Simulation summary

Crystal, Symmetry, Case, Functional, Remark, Specific surface energy [J m⁻²], measured
HoIn15Sb16, Cm, (041) surface plane, r²SCAN+rVV10, -, 0.5, -
Ag2MgSiS4, Pc, (110) surface, r²SCAN+rVV10, -, 0.5, -
CoCN2, P63/mmc, (10-10) surface, r²SCAN, -, 0.6, -
cuprous aluminum chloride (CuAlCl4), P-42c, (001) surface plane, r²SCAN, -, 0.2, -
La3LiMnO7, P2_1/m, (112) surface plane, r²SCAN+U, -, 1.2, -
N32Nb31Rh, Pm-3m, (210) surface plane, r²SCAN, perhaps lowered by a distortion, 1.5, -
GdFeO3-type O3TiY, -, (201) surface plane, r²SCAN, may be polar, 1.5, -
Fe4Ni, R-3m, (12-35) surface plane, r²SCAN, -, 2.6, -
Cu2InSSe2, C2/m, (201) surface plane, r²SCAN, -, 0.3, -
Tl2CdSnTe4, I-42m, (110) surface, r²SCAN+rVV10, may be polar, 0.6, -
InAsO3, R3m, (12-32) surface, r²SCAN, -, 0.8, -
MgNiAl4, Cmcm, "(150) surface, no spin", r²SCAN, -, 1.2, -
AgCu4La, Cmmm, (010) surface plane, r²SCAN, -, 1.1, -
lanthanum fluoroselenide (LaSeF), P6_3/mmc, (10-11) surface plane, r²SCAN, -, 0.7, -
Hf3TiV8, Cm, (100) surface plane, r²SCAN, -, 2.1, -
Na2SiP2, Ibam, (110) surface, r²SCAN, -, 0.5, -
CdMg2S4Zn, I-42m, (103) surface plane, r²SCAN, -, 0.7, -
Ga16Se31Te8W, Cm, (010) surface plane, r²SCAN, -, 0.5, -
N6Y5Zr, C2/m, (10-1) surface plane, r²SCAN, -, 1.2, -
B16CdNb15, Cmm2, (241) surface plane, r²SCAN, -, 2.9, -
SrMg3SiN4, I41/a, (100) surface, r²SCAN, -, 1.6, -
MoRu3, P6_3/mmc, (10-13) surface plane, r²SCAN, -, 2.9, -
NiOsSb4, P2/m, (110) surface plane, r²SCAN+rVV10, -, 0.9, -
CoFeMn2, F-43m, (331) surface plane, r²SCAN, -, 2.0, -
diamond cubic Si, Fd-3m, (111) surface, r²SCAN, -, 1.8, "surface energy = 1.24 J/m² (single crystal, (111) face, cleavage)"
AlLaO6Te, P-31c, (10-11) surface plane, r²SCAN, may be polar, 1.4, -
Ga3MgTb, I-4m2, (103) surface plane, r²SCAN, -, 0.8, -
KLaMo2O8, C2/m, (110) surface plane, r²SCAN+rVV10, -, 0.6, -
Zr3Te2, I4/mmm, (001) surface, r²SCAN+D4, -, 0.2, -
FeGaLa2O6, P2_1/c, (010) surface plane, r²SCAN+U, -, 1.3, -
Ag3Au4, Immm, (017) surface plane, r²SCAN, -, 0.9, -
spinel CdO4Rh2, -, (111) surface plane, r²SCAN, -, 1.8, -